With r2SCAN, we obtain for an O atom (bonded to 4 In; 3.26 Å from the defect) at an O vacancy holding two H (charge +2; as one H on metal and a hydroxyl; the missing O was bonded to 4 In; nearest metals In at 2.2 Å, In at 2.2 Å, In at 2.2 Å, In at 2.7 Å and In at 3.8 Å) in amorphous indium-gallium oxide (3:1 In:Ga) (remark: such values missed their lab check; a learned potential made the glass; the sign means little, as η is near 1) a quadrupole coupling C_Q of ¹⁷O of 3.16 MHz and a field-gradient asymmetry η of 0.91.
Calculations on a surface Ga atom (bonded to 4 O, and to O of the adsorbate; 2.3 Å below the adsorbate-free surface's top heavy atom) beside the adsorbed product of the step O-GaEt2* + H2O → O-GaEt(OH)* + C2H6 (earlier: GaEt3 binds at O-H and loses Et as C2H6) on amorphous InGaZnO4 with 6.9 OH per nm² (coverage 0.86 per nm²) with HSE06 ΔSCF on r²SCAN+rVV10 geometries (remark: its lab check passed, but had no case like this; one small patch, and a learned potential made the glass; the surface is metastable, as it has a lower form; the product may have lower forms) yield a core-level Ga 2p3/2 binding-energy shift (relative to the substrate's own line) of 0.26 eV.
With HSE06 ΔSCF on r²SCAN geometries, we obtain for a Zn atom (neighbours O at 1.88, 1.91 and 1.93 Å; nearest metal In at 3.02 Å) in a-InGaZnO (In:Ga:Zn = 3:1:1) (defect-free, quenched sample 6) (remark: not checked against measurements; a learned potential made the glass) a core-level Zn 2p binding-energy shift (relative to its element's mean in the defect-free film) of 0.88 eV.
Calculations on a V_O-C_O pair in monoclinic hafnium(IV) oxide (on the O site with 4 Hf neighbours at a mean 2.20 Å and the O site with 3 Hf neighbours at a mean 2.08 Å, net spin 1 μB at charge +3 and 0 μB at charge +2, in a metastable form at charge +3) with HISS (remark: it has rearranged away from the named sites; one charge is never the lowest (negative U); such barriers missed their lab check, and real ones can be far lower) yield a classical capture barrier from the configuration-coordinate curves (electron capture at charge +3) of 2.02 eV and a Marcus capture barrier (electron capture at charge +3) of 1.81 eV.
Calculations on a Ti_Zr-N_O pair in baddeleyite (zirconium(IV) oxide) (in its lowest form at each charge) with DD-r²SCAN (remark: not checked against measurements) yield a lowest principal value of the elastic dipole (positive if it expands the crystal) (charge -1, Fermi level at the valence band top) of -9.8 eV, a middle principal value of the elastic dipole (positive if it expands the crystal) (charge -1, Fermi level at the valence band top) of -3.3 eV and a highest principal value of the elastic dipole (positive if it expands the crystal) (charge -1, Fermi level at the valence band top) of -1.5 eV.
Calculations on C on Si's site next to F on C's site in 4H-SiC (P63mc) (on the hexagonal site of Si and the quasi-cubic site of C, net spin 1 μB at charge +2 and 0 μB at charge +1) with DD-r²SCAN (remark: may be a broken-symmetry spin state; one vibration describes it poorly; such barriers missed their lab check, and real ones can be far lower) yield a Marcus capture barrier (hole capture at charge +1) of 0.74 eV.
Calculations on Ru migration by the vacancy mechanism in Mo3Al (Pm-3n) (on Mo's site, paired with a vacancy of Mo, rich limits set by the pure elements or spontaneous vacancies, ignoring other compounds) with PBEsol on r²SCAN geometries (remark: the same calculation in r2SCAN missed its lab check; an upper bound; diffusion in real samples may be far faster) yield an activation energy of diffusion with equilibrium vacancies (Mo-rich) of 6.38 eV and an activation energy of diffusion with equilibrium vacancies (Al-rich) of 6.06 eV.
With RPBE//r²SCAN+rVV10, we obtain for the reaction Cl(g) → Cl(surface) on Cl-terminated Ge(111) (one Cl per top Ge atom) with 4.8 Cl per nm² additionally adsorbed (1.25 nm² cell) (remark: r2SCAN+rVV10 missed its lab check on metals; a rebuilt layer, which a real surface needn't reach) a mean reaction energy (from zero up to this coverage) of -2.14 eV.
With RPBE, we obtain for S at the Mo/TaN coincidence phase boundary, (110) plane of Mo against the Ta-terminated (0001) plane of WC-type TaN (one solute atom per 1.05 nm², matched at 15:14 surface cells, rotated by 0.4°, TaN strained by 1.4% and -0.7%) (remark: the same calculation in r2SCAN missed its lab check; an idealized interface, with no sites tried inside the TaN) a Rice-Wang change in the work of separation per solute atom (negative if embrittling) (solute on the TaN fracture surface) of -4.50 eV.
Calculations on the reaction AlH3(N(CH3)3)* → AlH3* + N(CH3)3* on Mo(110) precovered with 2.3 acac per nm² (1.75 nm² cell, acac: acetylacetonate) with r²SCAN+rVV10//rev-vdW-DF2 (remark: the same calculation in rev-vdW-DF2 missed its lab check on clean surfaces' barriers; the layer has a lower arrangement that the search missed; only an estimate, as no saddle converged) yield an energy of the transition state relative to the gas-phase reactant of -1.94 eV.
With optB88-vdW//rev-vdW-DF2, we obtain for SiH3I on the Sc/Si-terminated ScSi(010) surface (c < a < b setting) (remark: the same calculation in rev-vdW-DF2 missed its lab check; a pose with a barely broken bond is lower; some starts fell apart, so it may be short-lived) an adsorption energy (negative if bound) of -1.91 eV and a formation energy (against SiH4(g), HI(g) and H2(g)) of -2.58 eV.
With r²SCAN+rVV10, we obtain for a freestanding (100)-oriented film of SnO2 in the α-PbO2 structure (Pbcn, 3 cation layers thick) (indexed on a 4.7 × 5.7 × 5.2 Å cell, bare) (remark: not checked against measurements) a spacing between cation layers 1 and 2 (counted from the surface, mean of both faces) of 2.328 Å.
With DD-r²SCAN, we obtain for Sn on Ge's site next to a vacancy of Si in zinc-blende SiGe (F-43m) (an ordered alloy, in its lowest form at each charge) (remark: not checked against measurements) a relaxation volume (charge -2, Fermi level at the valence band top) of -11.9 Å³, a relaxation volume (charge -2, Fermi level at the conduction band bottom) of -6.6 Å³, a slope of the formation energy with tensile biaxial strain in the (001) plane (charge -2, Fermi level at the valence band top) of 83 meV/%, a slope of the formation energy with tensile strain under uniaxial stress along [110] (charge -2, Fermi level at the valence band top, minimum over orientations) of -40 meV/% and a slope of the formation energy with tensile strain under uniaxial stress along [110] (charge -2, Fermi level at the valence band top, maximum over orientations) of 120 meV/%.
With r2SCAN, we obtain for a Zn atom (bonded to 3 O; to 4 O without the defect; 2.68 Å from the defect) at an O vacancy holding one H (charge -1; as H on metal; the missing O was bonded to 1 Ga and 3 Zn; nearest metals Zn at 1.9 Å, Zn at 2.0 Å, Ga at 2.1 Å, Zn at 2.7 Å and Ga at 2.8 Å) in a-InGaZnO (In:Ga:Zn = 1:3:6) (remark: not checked against measurements; a learned potential made the glass; metals trap two of the electrons, and in HSE06 such forms are almost never as stable as charge +1; without the cell's charged background, about 0.2 eV higher per unit of positive charge; with the core hole its sign may differ) an initial-state Zn 1s binding-energy shift (relative to its element's mean in the defect-free film) of 0.79 eV and an initial-state Zn 1s binding-energy shift (relative to the same atom without the defect) of 0.76 eV.
With r²SCAN+rVV10, we obtain for the etch step (*Si)3SiBr + HCl(g) → (*Si)2SiBrCl + *SiH (HCl breaking the Si-Si back bond) on Si(111) surface with each topmost Si atom bonded to one Br atom (1.15 nm² cell) (remark: this method missed its lab check on barriers) an activation barrier (from the adsorbed state) of 3.73 eV, a transition-state energy (relative to the separated reactants) of 3.55 eV, a reverse barrier of 1.53 eV and an overall barrier (largest rise from any state to a later one) of 3.73 eV.
Calculations on an O atom (neighbours Zn at 1.94 Å (which has 4 O), Ga at 1.95 Å (5 O), Zn at 2.00 Å (5 O), Zn at 2.06 Å (5 O)) in amorphous gallium-zinc oxide (1:2 Ga:Zn) (defect-free, quenched sample 3) with r²SCAN ΔSCF (remark: not checked against measurements; a learned potential made the glass) yield a core-level O 1s binding-energy shift (relative to its element's mean in the defect-free film) of -0.52 eV.
With PW6B95-D3(BJ)//ωB97X-D3(BJ), we obtain for the bimolecular gas-phase abstraction step CF3 + SiH(CH3)3 → CHF3 + SiH(CH2)(CH3)2 (remark: the same calculation in ωB97M-V missed its lab check on activation energies) an activation enthalpy at 298 K (from separated reactants, doublet path) of 31.2 kJ/mol.
Calculations on oxygen vacancy near the a-ZrO2/a-Al2O3 interface (1.9 Å into the amorphous Al2O3 from interface 1, at a site bonded to 3 Al) with HSE06 (remark: one site in one model; one charge is only metastable; the glass itself may hold the carrier; includes a wider rearrangement of the stack; not converged with the cell's size; a lower structure may be missing; this method missed its lab check) yield a transition level above valence band of amorphous ZrO2 (+2/+1) of 6.02 eV, a transition level below conduction band of amorphous ZrO2 (+2/+1) of -0.95 eV, a transition level above valence band of amorphous Al2O3 (+2/+1) of 6.00 eV and a transition level below conduction band of amorphous Al2O3 (+2/+1) of -0.56 eV.
Calculations on the reaction NH2* + H2O2 → OOH* + NH3 (surface group's replacement) on β-Si3N4(0001) with NH2 at 6.0 × 10¹⁴ cm⁻² and NH at 6.0 × 10¹⁴ cm⁻² (1.50 nm² cell) with HSE06-D3(BJ)//r²SCAN+rVV10 with a ωB97M-V cluster correction (remark: not checked against measurements) yield an adsorption energy before reaction (negative if bound) of -0.61 eV, a reaction energy (from the separated reactants to the separated products) of -0.34 eV, a reaction energy (from the separated reactants to the adsorbed products, before desorption) of -0.64 eV and a desorption energy of the gaseous product of 0.30 eV.
With r2SCAN, we obtain for the 3C polytype of SiC (F-43m) with zinc substituting for 6.25% of the silicon at a dopant density of 3.0×10²¹ cm⁻³ (periodic array of neutral dopants, at the undoped r2SCAN lattice, no spin-orbit coupling) (remark: not checked against measurements; its carriers are neither clearly free nor bound) a magnetic moment per dopant of 1.86 μB, a magnetic moment on Zn of 0.17 μB and a magnetic moment on Zn's neighbors of 0.65 μB.
Calculations on Si(CH3)3(OCH3) + CH3OH → Si(CH3)2(OCH3)2 + CH4 (gas-phase protonolysis) with transition-state theory with Eckart tunneling on ωB97M-V//ωB97X-D3(BJ) (remark: this method missed its lab check on rates) yield a log10 of the rate constant in cm³ molecule⁻¹ s⁻¹ (100 °C, high-pressure limit) of -37.7, a log10 of the rate constant in cm³ molecule⁻¹ s⁻¹ (200 °C, high-pressure limit) of -33.0, a log10 of the rate constant in cm³ molecule⁻¹ s⁻¹ (300 °C, high-pressure limit) of -29.8 and a log10 of the rate constant in cm³ molecule⁻¹ s⁻¹ (400 °C, high-pressure limit) of -27.6.
With r2SCAN, we obtain for SiO2 (P42/mnm) (rutile-type structure, in tension along [100], other stresses relaxed) a strain energy (at 1% tensile strain) of 0.8 meV/atom, a strain energy (at 2.5% tensile strain) of 5.0 meV/atom, a strain energy (at 5% tensile strain) of 19.5 meV/atom, a strain energy (at 7.5% tensile strain) of 42.4 meV/atom and a strain energy (at 10% tensile strain) of 72.1 meV/atom.
Calculations on an O atom (bonded to 4 Zn; to 3 Zn without the defect; 3.98 Å from the defect) at interstitial H (charge -1; as a hydroxyl; nearest metals Zn at 2.4 Å, Zn at 2.5 Å, Zn at 2.5 Å, Zn at 2.5 Å and In at 3.1 Å) in amorphous indium-zinc oxide (1:2 In:Zn) with r2SCAN (remark: not checked against measurements; a learned potential made the glass; it may ionize in a larger cell; metals trap two of the electrons, and in HSE06 such forms are almost never as stable as charge +1; includes a lasting rearrangement of the glass; without the cell's charged background, about 0.2 eV higher per unit of positive charge; with the core hole its sign may differ) yield an initial-state O 1s binding-energy shift (relative to its element's mean in the defect-free film) of -0.61 eV and an initial-state O 1s binding-energy shift (relative to the same atom without the defect) of 0.24 eV.
Calculations on an isolated Sb adatom on a 1T-HfS2 monolayer with HSE06+D3(BJ)//r²SCAN+rVV10 (remark: not checked against measurements) yield an adsorption energy from the free atom (negative if bound) of -0.736 eV.